Q: What does r2SCAN+U give for Ba1 O7 Si2 V1 [#87]?
A: The maximum local magnetic moment is 0.70 μB, the μ_0M_s is 0.00 T and the energy of the lowest non-ferromagnetic order relative to the ferromagnetic state is -2 meV per magnetic atom.